Calculated properties

At the r²SCAN+rVV10 level, Cs4AgAuP2 in C2/m shows a V_zz(Cs) of -7.68 ×10²¹ V/m², an EFG asymmetry (Cs) of 0.27, a Cs quadrupolar coupling constant C_Q (absolute value) of 0.637 MHz, a frequency of the uppermost Cs NQR line of 0.135 MHz, a V_zz(Ag) of -25.0 ×10²¹ V/m² and an EFG asymmetry (Ag) of 0.04.
At the r²SCAN+rVV10 level, NaTl2InBr4 in P2/m shows a distance between the nearest sodium and bromine atoms of 3.04 angstrom, a distance between the nearest indium and bromine atoms of 3.21 angstrom and a distance between the nearest thallium and bromine atoms of 3.23 angstrom.
At the DFT (r2SCAN) level, HfZrAu2Ga2 in P-6m2 shows a distance between the nearest gold and gallium atoms of 2.56 angstrom, a distance between the nearest hafnium and gallium atoms of 2.87 angstrom and a distance between the nearest zirconium and gold atoms of 2.90 angstrom.
At the DFT (r2SCAN) level, TiW2Rh9 in P4/mmm shows an average volume per atom of 14.1 Å3/atom.
According to DFT (r2SCAN), LaIr2Al3 in Cmcm has a V_zz(La) of -13.0 ×10²¹ V/m², an EFG asymmetry (La) of 0.32, a La quadrupolar coupling constant C_Q (absolute value) of 64.6 MHz and a frequency of the uppermost La NQR line of 13.7 MHz.
According to DFT (r2SCAN), Mg2GeS4 in I-42m has a distance between the nearest germanium and sulfur atoms of 2.22 angstrom and a distance between the nearest magnesium and sulfur atoms of 2.46 angstrom.
According to DFT (r2SCAN), Sc5Ag4In in P4/mmm has a modulus of elasticity in shear of 35.3 GPa, an E of 93.1 GPa, a Poisson's ratio of 0.32, a density of 6.27 g cm⁻³, a hydrostatic bulk modulus of 85.6 GPa and an A_U of 1.2.
According to DFT (r2SCAN), Ir2Zn3 in C2/m has a plasma frequency of 4.40 eV, a Fermi velocity v_F (rms) of 4.95 ×10⁵ m/s, a resistivity–mean free path product (ρλ) of 13.3 ×10⁻¹⁶ Ω m², a smallest principal plasma frequency of 3.73 eV, a maximum plasma frequency of 4.92 eV and an electrical resistivity times electron mean free path (ρ·λ) for transport along the best axis of 11.6 ×10⁻¹⁶ Ω m².
According to DFT (r2SCAN), CrRh2Pd in R-3m has a reflectance at a wavelength of 450 nm of 69 %, a reflectance at a wavelength of 550 nm of 69 %, a reflectance at a wavelength of 633 nm of 71 % and a reflectance at a wavelength of 650 nm of 72 %.
According to DFT (r2SCAN), Y4Cu2In5 in P2/m has an average volume per atom of 23.9 Å3/atom.
At the DFT (r2SCAN) level, Mg3Au2In3 in P-62m shows a per-atom electron population of the occupied Au(5d) states of 9.7, a centroid of the occupied Au 5d PDOS (E_F = 0) of -5.23 eV, a per-atom electron population of the occupied In(5s) states of 1.4, a centroid of the occupied In 5s PDOS (E_F = 0) of -5.49 eV, a per-atom electron population of the occupied In(5p) states of 2.6 and a centroid of the occupied In 5p PDOS (E_F = 0) of -3.24 eV.
According to r²SCAN+rVV10, NiFeTe2 in P-4m2 has a DOS at E_F with SOC of 0.82 per eV per atom.
According to r²SCAN+rVV10, C14H12F3NO4 in P-1 has an average electron effective mass of 9.30 m_0.
At the DFT (r2SCAN) level, La2Ru2Ge in C2/c shows a per-atom electron population of the occupied Ge(4s) states of 1.4, a centroid of the occupied Ge 4s PDOS (E_F = 0) of -8.97 eV, a per-atom electron population of the occupied Ge(4p) states of 2.7 and a centroid of the occupied Ge 4p PDOS (E_F = 0) of -3.03 eV.
At the DFT (r2SCAN) level, Sr2CuIn in Amm2 shows a ρλ figure of merit along the worst transport axis of 50.4 ×10⁻¹⁶ Ω m².
At the r²SCAN+rVV10 level, LiReBr6 in C2/m shows an average Bader volume per Li atom of 3.8 Å3, an average Bader volume per Re atom of 14.2 Å3 and an average Bader volume per Br atom of 33.1 Å3.
According to DFT (r2SCAN), YSc2In3 in P4/mmm has a bulk modulus B_0 of 68 GPa.
At the DFT (r2SCAN) level, MgCo2Si in P4/mmm shows a reflectance at a wavelength of 450 nm of 45 %, a reflectance at a wavelength of 550 nm of 55 %, a reflectance at a wavelength of 633 nm of 57 % and a reflectance at a wavelength of 650 nm of 57 %.
At the DFT (r2SCAN) level, ordered Hf0.375Zr0.625N in R-3m shows a ΔH_f of -1.92 eV/atom.
At the DFT (r2SCAN) level, V7Pt in I4/mmm shows a modulus of elasticity in shear of 79.5 GPa, an E of 213 GPa, a Poisson's ratio of 0.34, a density of 8.59 g cm⁻³, a hydrostatic bulk modulus of 218 GPa and an A_U of 0.34.
At the DFT (r2SCAN) level, Gd3Os4Ge13 in Pm-3n shows an Os atomic magnetic moment μ(Os) of 0.00 Bohr magnetons.
At the DFT (r2SCAN) level, Ag2Cr3TaS8 in P1 shows an average Bader volume per Ag atom of 25.5 Å3, an average Bader volume per Cr atom of 9.5 Å3, an average Bader volume per Ta atom of 11.8 Å3 and an average Bader volume per S atom of 25.0 Å3.
According to DFT (r2SCAN), Ni4PtSn in P6/mmm has an average interband dielectric loss factor ε″ over the 800–2500 nm band of 42.
At the r²SCAN+rVV10 level, CsInThCl6 in P-31c shows an In quadrupolar coupling constant C_Q (absolute value) of 32.9 MHz, a frequency of the uppermost In NQR line of 5.48 MHz, a V_zz(Th) of 6.93 ×10²¹ V/m², an EFG asymmetry (Th) of 0.00, a Th quadrupolar coupling constant C_Q (absolute value) of 521 MHz and a frequency of the uppermost Th NQR line of 156 MHz.